Simulation summary

compound & space group & system & method & remark & result \\
\hline
antipolar orthorhombic (Pbca) ZrO$_2$ doped with 3.12 cat.% Ce & - & fully relaxed, single Zr$_{31}$CeO$_{64}$ SQS & DFT-r2SCAN & not checked against measurements & energy relative to the polar orthorhombic Pca2_1 phase -8.5 meV per formula unit \\
B-Ta$_2$O$_5$ & - & tantalum-site vanadium & DFT-HSE06 & - & shortest V–O bond length, q = +2 1.61 Å; V off-site displacement, q = +2 0.25 Å; shortest V–O bond length, q = 0 1.62 Å; V off-site displacement, q = 0 0.06 Å; shortest V–O bond length, q = -1 1.65 Å; V off-site displacement, q = -1 0.09 Å \\
a free-standing (100) film of 6 cation layers cut from brookite (Pbca) TiO2 & - & indexed on a 9.2 × 5.4 × 5.1 Å cell, bare & r2SCAN+rVV10 & not checked against measurements & surface stress σ$_s$ parallel to the 5.12 Å side of the cell (+ tensile, − compressive) -4.38 N/m; surface stress in the in-plane direction orthogonal to the 5.12 Å edge of the surface cell (positive values tensile) -1.26 N/m; absolute in-plane shear surface stress parallel to the 5.12 Å cell edge 0.00 N/m \\
wurtzite GaN & P6$_3$mc & gallium-site molybdenum, total magnetic moment 1 μB for q = +2 and 2 μB for q = +1 & DFT-r2SCAN & - & mass-weighted displacement ΔQ between charge states +2 and +1 1.09 amu^½ Å; largest shift in atomic position between the relaxed +2 and +1 charge states 0.08 Å \\
gas-phase dissociative ionization e⁻ + Cu(acac)(N2) → Cu(N2) + acac⁺ (rearranged) + 2 e⁻ & - & acac: acetylacetonato & r2SCAN-D4//ωB97X-D3(BJ) & not checked against measurements; a ligand is only loosely held, with no true bond & 0 K thermochemical limit for the reaction 13.03 eV \\
reactant complex of the gas-phase reaction Al(CH3CH(CH3)O)(CH3)2 + cyclo[OSiH2OSiH2] → Al(OSiH2OSiH2CH3)(CH3CH(CH3)O)(CH3) & - & singlet; second reactant: a molecular model of a siloxane ring of two Si; surface modeled: silica & PBE0-D3(BJ)//ωB97X-D3(BJ) & not checked against measurements & ΔH(298 K) relative to separated reactants -77.3 kJ mol⁻¹ \\
NH$_2$/NH-terminated amorphous Si$_3$N$_4$ (4.3 NH$_2$/nm², 4.3 NH/nm²) & - & reaction N-H* + CoCp2 → N-Co(C5H5)* + CpH (CoCp2 = bis(cyclopentadienyl)cobalt), 1.16 nm² surface unit cell, gas-phase pressure of 10 Pa & transition-state theory on optB88-vdW//r2SCAN+rVV10 & r2SCAN+rVV10 missed its lab check on sticking probabilities; a lower path may exist; a spin crossing wasn't calculated; its edge-sharing tetrahedra may be unusually reactive; one patch of a glass that a learned potential made; the slab has a lower form & Arrhenius activation energy of the surface reaction starting from the adsorbed state at 250 °C 1.24 eV; log10 k$_{fwd}$ (k$_{fwd}$ in s⁻¹, adsorbed reactant) at 250 °C -0.5; common logarithm of the rate coefficient for the reverse process (per second) at 250 °C 5.6; log10 of the reaction probability per surface collision at 250 °C -13.8 \\
β-SiC & - & tungsten at an interstitial site & DFT-HSE06 & a lower state may be missing; this method missed its lab check & lower limit of the stable charge states 0.00 e \\
single Y adatom on a MoS$_2$ monolayer & - & - & rev-vdW-DF2 & the same calculation in r2SCAN+rVV10 missed its lab check on barriers & E$_a$ for hopping along the fast-diffusion direction 0.352 eV \\
amorphous indium-zinc oxide (1:2 In:Zn) & - & O atom (bonded to 4 Zn; 3.54 Å from the defect) at an O vacancy holding one H (charge -1; as H on metal; the missing O was bonded to 2 In and 2 Zn; nearest metals Zn at 1.9 Å, Zn at 2.0 Å, In at 2.2 Å, In at 2.4 Å and Zn at 3.3 Å) & HSE06 on r2SCAN geometries & such values missed their lab check; a learned potential made the glass; it may ionize in a larger cell; metals trap two of the electrons, and in HSE06 such forms are almost never as stable as charge +1 & ¹⁷O C_Q 1.63 MHz \\
amorphous InGaZnO_x (In/Ga/Zn molar ratio 1/3/6) & - & Ga atom (bonded to 4 O; 3.34 Å from the defect) at interstitial H (charge -1; as H on metal; nearest metals Ga at 1.6 Å, Ga at 2.3 Å, Zn at 2.6 Å, Zn at 3.1 Å and Zn at 3.3 Å) & LAK on r2SCAN geometries & such values missed their lab check; a learned potential made the glass; usually not the lowest form at this charge & NQCC C_Q for Ga-71 23.0 MHz \\
the gas-phase dissociative ionization e⁻ + MoBr(CO)3 → MoBr(CO)2⁺ + CO + 2 e⁻ & - & - & r2SCAN-D4//ωB97X-D3(BJ) & not checked against measurements; a ground state's spin is unsure & 0 K thermochemical limit for the reaction 9.99 eV \\